DFT results

Calculations on LiSr4Fe3O12 (Im-3m) with OFR2 (remark: doubtful) yield a spin polarisation near the Fermi level of -18.31 %. Calculations on a lanthanum dopant on an yttrium site in Co4HfY (F-43m, No. 216) (1/4 substitution) with DFT (PBEsol) yield a spin polarisation near the Fermi level of -38.95 %. Calculations on a niobium dopant on a cobalt site in delafossite CoO2Pd (R-3m, No. 166) (Nb doping level: 25%) with BEEF-vdW yield a spin polarisation near the Fermi level of 11.09 %, a total magnetic moment per cell of 1.575 μB and a largest atomic spin magnetic moment of 0.206 μB. With r2SCAN meta-GGA, we obtain for a neutral Mn-on-Co antisite (8-fold site) in MnCo2Ga4 (P4/mmm) (28-atom cell) (remark: doubtful: the run may have ended in a false, metastable or unconverged electronic or spin state) a spin polarisation near the Fermi level of -4.00 % and a total magnetic moment per cell of 4.113 μB. Calculations on the (110) CoFe2MnNi2 surface (P4/mmm, No. 123) (6.9-Å-thick slab) with DFT-LDA yield a spin polarisation near the Fermi level of -34.55 % and a largest atomic spin magnetic moment of 3.976 μB. Calculations on the neutral copper interstitial in I3OW (P42/mnm, No. 136) (40-atom host supercell) with r2SCAN meta-GGA (remark: doubtful: the run may have ended in a false, metastable or unconverged electronic or spin state) yield a spin polarisation near the Fermi level of 22.40 % and a total magnetic moment per cell of 4.891 μB. With r2SCAN meta-GGA, we obtain for Ti substituting for Fe in Fe2O3 (R-3c) (1 in 16) a spin polarisation near the Fermi level of -95.37 %, a total magnetic moment per cell of 54 μB and a largest atomic spin magnetic moment of 3.962 μB. Calculations on the (11-20) AlCu4Ni2 surface (R3m, No. 160) (6.4-Å-thick slab) with r2SCAN meta-GGA yield a spin polarisation near the Fermi level of -37.64 %.